Computed values

According to DFT (LDA), Nb5In(1 0 1) surface (P4/mmm) (9.6 Å thin film) (remark: doubtful: it includes the strain energy of another functional's geometry) has a surface formation energy of 2.41 J/m2.
At the hybrid DFT (HSE06) level, a neutral O vacancy (site 5 of 5) in K2N2O5 (P1) (54-atom cell) (remark: doubtful) shows a calculated largest spacing between adjacent energy levels near the Fermi level of 2.321 eV.
According to DFT-PBEsol, ZrPbO4(1 1 0) surface (I4_1/a) (3.7 Å thin film) has a surface formation energy of 0.90 J/m2.
According to hybrid DFT (HSE06), Co2AlSi2 (P-3m1) has a DOS within ~0.4 eV of EF of 0.244 states/eV per atom.
At the TM level, Ta4NbW(1 0 1) surface (P4/mmm) (9.3 Å thin film) shows a work function Φ of 3.92 eV.
At the DFT (r2SCAN) level, the point defect Cu(Rh) in Sc4Rh2CoZn (R-3m) (substituted fraction x = 1/8) shows a lattice parameter a of 4.540 angstrom, a length of lattice vector c of 22.38 angstrom, a mean dopant–neighbour distance over the 14 closest atoms of 2.979 angstrom and a per-atom volume change ΔV/V0 of 0.193 %.
According to DFT-PBEsol, a neutral Se vacancy (next to 4 Mn and 1 Rh) in Mn2RhSe4 (P1) (35-atom cell, from the pure elements) has a defect formation energy of 1.90 eV.
According to DFT-PBEsol, Zr4GaSnC2 (P-6m2) has a DOS within ~0.4 eV of EF of 0.323 states/eV per atom.
At the DFT (r2SCAN) level, the point defect Au(Cu) in CaCu2O3 (Pmmn) (substituted fraction x = 1/16) shows a ΔE_sub of 1.51 eV.
According to DFT (r2SCAN), Th3Pt4 (R-3) has a formation energy per atom of -1.31 eV per atom.
According to DFT (r2SCAN), Rh5Zn4Si(1 1 0) surface (P4/mmm) (6.2 Å thin film) has a surface formation energy of 1.86 J/m2.
According to hybrid DFT (HSE06), a freestanding sheet of Sn2NiF6 (P-3) (thickness 1 layer) has a hole eff. mass (directional harmonic avg.) of 4.641 m_e and a maximum spin magnetic moment on a single atom of 1.796 μB.
According to HSE06+D3(BJ), As3Se4 (R-3m) has a calculated band-gap energy of 0.00 eV.
At the DFT (r2SCAN) level, Si substituting for In in Mg4In3 (P63/m) (16.7% Si) shows a DOS within ~0.4 eV of EF of 0.393 states/eV per atom.
At the GAM level, Rh4PtGa5(1 1 0) surface (P4/mmm) (4.1 Å thin film) shows a work function Φ of 4.59 eV.
At the hybrid DFT (HSE06) level, Ta substituting for Mo in beta-MoGe2 (I4/mmm) (1 in 9) shows a DOS within ~0.4 eV of EF of 0.182 states/eV per atom.
According to vdW-DF, Sr2Sn2Bi (Cmmm) has a DOS within ~0.2 eV of EF of 0.324 states/eV per atom.
According to DFT-PBEsol, the point defect S(N) (next to 6 Al) in YSc2Al3N6 (P-3m1) (substituted fraction x = 1/24) (remark: doubtful) has a ΔE_sub of 0.94 eV.
At the DFT (r2SCAN) level, the neutral point defect N(i) in Zr6CO (R32) (32-atom host supercell) shows a displacement d_max of the most displaced host atom of 0.091 angstrom.
According to vdW-DF2, Y3CuGa2Al3(10-10) surface (P-62m) (6.0 Å thin film) has a calculated band-gap energy of 0.00 eV.
According to hybrid DFT (HSE06), the point defect Ga(Sn) (next to 8 In and 4 Sn) in In4Sn5 (I4/mmm) (substituted fraction x = 1/15) (remark: doubtful) has a DOS within ~0.4 eV of EF of 0.410 states/eV per atom.
At the DFT (r2SCAN) level, a (001) film of TiIn (about 10 Å thick ({10-10} on the underlying hexagonal axes)) (remark: doubtful: the cells may be in different spin or electronic states, so their differences needn't come from the stated change) shows a work function Φ of 4.78 eV.
According to HSE06+D3(BJ), Hf2TaSe3Te3 (P1) has a calculated band-gap energy of 0.00 eV.
According to hybrid DFT (HSE06), the point defect P(O) (site 2 of 4) in ScTaO4 (Pmn2_1) (substituted fraction x = 1/16) has a calculated largest spacing between adjacent energy levels near the Fermi level of 2.039 eV, a calculated gap between the highest occupied and lowest unoccupied levels of 2.039 eV, a net spin magnetisation per cell of 1 μB and a maximum spin magnetic moment on a single atom of 0.500 μB.
At the DFT (r2SCAN) level, Ti6VRh5 (Cmmm) shows a DOS within ~0.4 eV of EF of 0.850 states/eV per atom.
At the r²SCAN+SOC level, the point defect Ta(Sc) in ScRuGa5 (P4/mmm) (substituted fraction x = 1/4) shows a ΔE_sub of 1.98 eV.
According to r²SCAN+rVV10, the neutral point defect v(Se) (next to 1 Ca and 2 Th) in Rb2CaThSe4 (P2/m) (32-site supercell, all Δμ = 0 relative to the elemental phases) (remark: doubtful: it includes the strain energy of another functional's geometry) has a defect formation energy of 5.19 eV.
According to MACE-MPA-0 (machine-learned potential), a freestanding sheet of NpOI (P4/nmm) (thickness 1 layer) (remark: doubtful: it includes the strain energy of another functional's geometry) has a formation energy per atom of -2.24 eV per atom.
At the DFT (r2SCAN) level, Sr3Mg2Zn7(1 0 0) surface (C2/m) (9.3 Å thin film) shows a surface formation energy of 0.70 J/m2.
At the DFT-PBEsol level, the point defect Bi(Sc) in ScZr3O (Pm-3m) (substituted fraction x = 1/8) (remark: doubtful) shows a ΔE_sub of 0.12 eV.
According to DFT-PBEsol, CsKAgSb(1 1 0) surface (Ama2) (12.8 Å thin film) has an E_vac − E_VBM of 2.75 eV.
In experiments on Sb2S3 (Pnma), the band gap is 1.72 eV (stibnite). According to HSE06+D3(BJ), stibnite Sb2S3 (Pnma) has a calculated largest spacing between adjacent energy levels near the Fermi level of 1.698 eV and a calculated gap between the highest occupied and lowest unoccupied levels of 1.698 eV.